Simulation summary

We ran r2SCAN+rVV10 on the reaction Si-CH3 + HCl → Si-Cl + CH4 of one molecule with one Si-CH3 bond in methylated silica glass (SiCOH) with three Si atoms for every two methyl groups (simulation cell Si27C18O45H54) (for one 1.84 Å Si–C bond selected for low transition-state energy, attacked Si coordinated by 3 O and 1 C, leaving C by 3 H and 1 Si, at 109°, 112° and 112° to the breaking bond) (remark: barely checked against measurements; the glass is a bond-switching model; probably about 0.2 eV too low, to judge by coupled cluster on molecules) and found that its transition-state energy (relative to the free gas and the empty glass) is 1.27 eV and its activation barrier (from the molecule's lowest state beside the bond) is 1.64 eV. We ran rev-vdW-DF2//r2SCAN+rVV10 on the reaction [S]* + HfCl4 → Cl* + [S]HfCl3* at a full inhibitor layer of benzenethiol (bound by PhSH → C6H5* + S* + ½ H2; 1.9 per nm²) on bare Ru(0001) (1.57 nm² cell) (remark: not checked against measurements; an unconfirmed saddle) and found that its transition-state energy (relative to the separated reactants) is -0.02 eV and its activation barrier (from the adsorbed state) is 0.41 eV. When the reaction Ru(PhEt)(Et-chd) → Ru(PhEt)* + Et-chd (Ru(PhEt)(Et-chd) = (1-ethyl-1,4-cyclohexadiene)(ethylbenzene)ruthenium) at a full inhibitor layer of trimethoxy(propyl)silane (bound by Si(nPr)(OMe)3 + H* → SiC5H13O2* + CH4O; 2.8 per nm²) on a-SiO2 slab with 4.1 surface OH per nm² (1.45 nm² of surface per supercell) is calculated with optB88-vdW//r2SCAN+rVV10 (remark: not checked against measurements; from a constrained structure, not a true saddle; one patch of a glass that a learned potential made; the slab has a lower form), the transition-state energy (relative to the separated reactants) is 5.10 eV and the shift of the transition-state energy by the inhibitor (inhibited less uninhibited surface, each at its best site) is 5.13 eV. When the reaction O-H* + MoO2Cl2 → O-MoOCl2(OH)* on TiN(111) covered by a complete O layer continuing the N sublattice, with H on one third of the O atoms (0.93 nm² of surface per supercell) is calculated with r2SCAN+rVV10 (remark: this method missed its lab check on barriers), the transition-state energy (relative to the separated reactants) is -1.23 eV. When the reaction [C6H4N3]* + MoCl5 → Cl* + [C6H4N3]MoCl4 at a full inhibitor layer of benzotriazole (bound by benzotriazole + OH* → C6H4N3* + H2O; 3.6 per nm²) on a-Al2O3 slab with 7.2 surface OH per nm² (1.11 nm² of surface per supercell) is calculated with rev-vdW-DF2//r2SCAN+rVV10 (remark: not checked against measurements; from a constrained structure, not a true saddle; one patch of a glass that a learned potential made; the slab has a lower form), the transition-state energy (relative to the separated reactants) is 1.66 eV and the activation barrier (from the adsorbed state) is 2.19 eV. When the reaction Hf(NMe2)4 → Hf(NMe2)3* + NMe2* (Hf(NMe2)4 = tetrakis(dimethylamido)hafnium) at a full inhibitor layer of pyridine (bound by pyridine → C5H4N* + ½ H2; 4.6 per nm²), less one molecule per cell, on bare Mo(110) (1.54 nm² cell) is calculated with optB88-vdW//r2SCAN+rVV10 (remark: not checked against measurements), the transition-state energy (relative to the separated reactants) is 1.23 eV, the activation barrier (from the adsorbed state) is 2.03 eV, the shift of the transition-state energy by the inhibitor (inhibited less uninhibited surface, each at its best site) is 3.99 eV and the reaction energy (from the separated reactants to the adsorbed products) is -0.26 eV. When the reaction Ru(tmm)(CO)3 → Ru(tmm)(CO)2* + CO* (Ru(tmm)(CO)3 = tricarbonyl(trimethylenemethane)ruthenium) at a full inhibitor layer of butylphosphonic acid (bound by BuPO3H2 → PC4H10O3* + H*; 3.8 per nm²), less one molecule per cell, on clean C54-TiSi2(001) (1.57 nm² of surface per supercell) is calculated with r2SCAN+rVV10 (remark: not checked against measurements; a surface atom is drawn up, over an unknown barrier; from a constrained structure, not a true saddle; the slab has a lower form), the transition-state energy (relative to the separated reactants) is 0.99 eV, the activation barrier (from the adsorbed state) is 1.79 eV and the shift of the transition-state energy by the inhibitor (inhibited less uninhibited surface, each at its best site) is 3.38 eV. We ran r2SCAN+rVV10 on the reaction Mo(CO)6 → Mo(CO)5* + CO at a full inhibitor layer of HCOOH (bound by HCOOH + NH2* → CHO2* + NH3; 4.3 per nm²) on amorphous Si3N4, surface groups: 4.3 NH2/nm² + 4.3 NH/nm² (1.16 nm² of surface per supercell) (remark: not checked against measurements; an unconfirmed saddle; its edge-sharing tetrahedra may be unusually reactive; one patch of a glass that a learned potential made; the slab has a lower form) and found that its transition-state energy (relative to the separated reactants) is 0.79 eV, its activation barrier (from the adsorbed state) is 1.35 eV and its shift of the transition-state energy by the inhibitor (inhibited less uninhibited surface, each at its best site) is 0.25 eV. When the reaction [C6H13S]* + HfCp(NMe2)3 → NMe2* + [C6H13S]Hf(C5H5)(NMe2)2 (HfCp(NMe2)3 = (cyclopentadienyl)tris(dimethylamido)hafnium) at a full inhibitor layer of hexanethiol (bound by HexSH → C6H13S* + ½ H2; 6.1 per nm²), less one molecule per cell, on bare Cu(111) surface (1.48 nm² of surface per supercell) is calculated with optB88-vdW//r2SCAN+rVV10 (remark: not checked against measurements; a lower path may exist; a surface atom is drawn up, over an unknown barrier; an inhibitor lifts off the surface, over an unknown barrier; from a constrained structure, not a true saddle), the transition-state energy (relative to the separated reactants) is 4.77 eV and the activation barrier (from the adsorbed state) is 5.60 eV. When the reaction NH3(g) → NH2* + H* (dissociative adsorption; NH2 goes to the Si atom and H to the Ge atom) at neighbouring atoms of two dimers in one row (bare Si and bare Ge) on clean Si(001)-(2×1) (slab model with a 2.36 nm² lateral cell) is calculated with HSE06-D3(BJ)//r2SCAN+rVV10 (remark: r2SCAN+rVV10 missed its lab check on barriers; a state with two lone dangling bonds may have a lower, spin-polarized form), the transition-state energy (relative to the separated reactants) is -0.40 eV and the reverse barrier is 1.21 eV. When the reaction HfCp(NMe2)3 → C11H22HfN3* + H* (by C-H scission; HfCp(NMe2)3 = (cyclopentadienyl)tris(dimethylamido)hafnium) at a full inhibitor layer of 1-hexyne (bound by BuCCH → C6H9* + ½ H2; 5.4 per nm²) on bare W(110) surface (1.48 nm² of surface per supercell) is calculated with rev-vdW-DF2//r2SCAN+rVV10 (remark: not checked against measurements; from a constrained structure, not a true saddle), the transition-state energy (relative to the separated reactants) is 4.98 eV, the activation barrier (from the adsorbed state) is 5.51 eV and the shift of the transition-state energy by the inhibitor (inhibited less uninhibited surface, each at its best site) is 7.65 eV. When the reaction Hf(NMe2)4 → HfC8H24N4(H)* (in which the surface's O-H bond parts, with what it took from the surface in brackets; Hf(NMe2)4 = tetrakis(dimethylamido)hafnium) at a full inhibitor layer of trimethoxy(propyl)silane (bound by Si(nPr)(OMe)3 + H* → SiC5H13O2* + CH4O; 2.5 per nm²), less one molecule per cell, on amorphous HfO2 with 6.7 OH per nm² (1.19 nm² cell) is calculated with rev-vdW-DF2//r2SCAN+rVV10 (remark: not checked against measurements; one patch of a glass that a learned potential made), the transition-state energy (relative to the separated reactants) is -0.20 eV, the activation barrier (from the adsorbed state) is 0.59 eV, the shift of the transition-state energy by the inhibitor (inhibited less uninhibited surface, each at its best site) is 1.67 eV and the reaction energy (from the separated reactants to the adsorbed products) is -0.65 eV.